DFT results

the aqueous cleavage of the Si-C bond of Si(OH)3-CH3 (a cluster model of a low-k organosilicate) by H3PO4, 3 further explicit waters, etchant at 1 mol/L, dissociative path | PBE0-D3(BJ)/SMD//B3LYP-D4 (remark: this method missed its lab check) | ΔGRC relative to isolated reactants (T = 25 °C) 10.2 kJ/mol | Gibbs energy of the first transition state relative to the separated reactants (Si-C breaks and 2 H transfers, 25 °C) 158.8 kJ/mol | relative Gibbs free energy of the intermediate at 25 °C (bond broken and not replaced, separated reactants = 0) 135.7 kJ/mol | Gibbs energy at 25 °C of the 2nd TS (Si–O bond formation, 4 hydrogen transfers) minus that of the separated reactants 149.7 kJ/mol | relative free energy of the product complex (PC) at 25 °C, with the sum of the isolated reactants set to zero -70.0 kJ/mol